Calculated properties

NiAu2GaO4 (space group P-3m1) / r2SCAN+U / slope of ln(magnetic moment) vs. ln(volume): 0.54 / K: 167 GPa
LiInThBr6 (space group P-31c) / r2SCAN+rVV10 shifted to the HSE06 gap / n_∞: 1.94 / high-frequency relative permittivity: 3.75 / refractive index at a wavelength of 589 nm: 2.00 / long-wavelength birefringence: 0.003 / birefringence (λ = 589 nm): 0.008 / Abbe number V_d: 19